Th3P4-type La₃S₄, no spin
functional: DFT-PBE
density: 5.41 g cm⁻³
cohesive energy: 5.74 eV atom⁻¹
Fermi-level density of states: 0.98 per eV per atom
measured: La3S4 (I-43d): density = 5.34 g/cm³ (pycnometry), cohesive energy = 971.2 kcal/mol

Sm₃Pd₃Sb₄ (space group I-43d, no. 220)
functional: DFT-r2SCAN
density: 8.72 g cm⁻³
Fermi-level density of states: 0.703 per eV per atom

Ti₃Rh (space group P4/mmm, no. 123)
functional: DFT-PBE
density: 6.42 g cm⁻³
energy relative to competing phases: 40 meV/atom
cohesive energy: 5.82 eV atom⁻¹
Fermi-level density of states: 1.41 per eV per atom

Ba₂FeSiO₆ (space group P2₁, no. 4)
functional: DFT-r2SCAN
density: 4.57 g cm⁻³
energy relative to competing phases: 84 meV/atom
cohesive energy: 5.71 eV atom⁻¹

NiAs-type manganese selenide (space group P6₃/mmc, no. 194)
functional: DFT-PBE
density: 5.80 g cm⁻³
cohesive energy: 3.69 eV atom⁻¹
measured: MnSe (Fm-3m): density = 5.55 g/cm³ (288 K); MnSe (α, Fm-3m): cohesive energy = 697.9 kJ/mol (0 K, mass spectrometry)

BaNi₃ZnSi₄ (space group Cmcm, no. 63), no spin
functional: r²SCAN+rVV10
density: 5.90 g cm⁻³
cohesive energy: 4.65 eV atom⁻¹
Fermi-level density of states: 0.256 per eV per atom

NaCaSb (space group F-43m, no. 216)
functional: r²SCAN+rVV10
density: 3.11 g cm⁻³
energy relative to competing phases: 21 meV/atom
cohesive energy: 2.99 eV atom⁻¹

PbAc₂MnO₆ (space group Fm-3m, no. 225)
functional: r²SCAN+U
density: 9.30 g cm⁻³
Fermi-level density of states: 0.051 per eV per atom

Y₄Cu₄O₉ (space group R3m, no. 160)
functional: DFT-r2SCAN
density: 5.09 g cm⁻³
energy relative to competing phases: 54 meV/atom
cohesive energy: 5.88 eV atom⁻¹

SrLaCuCoO₅ (space group P4mm, no. 99)
functional: DFT-r2SCAN
density: 6.15 g cm⁻³
energy relative to competing phases: 37 meV/atom
cohesive energy: 5.41 eV atom⁻¹

Rb₂CoPtF₆ (space group P4/mmm, no. 123)
functional: r²SCAN+U
density: 5.81 g cm⁻³
energy relative to competing phases: 182 meV/atom

TmMg₃ (space group R-3m, no. 166)
functional: DFT-PBE
density: 4.05 g cm⁻³
energy relative to competing phases: 10 meV/atom
Fermi-level density of states: 0.84 per eV per atom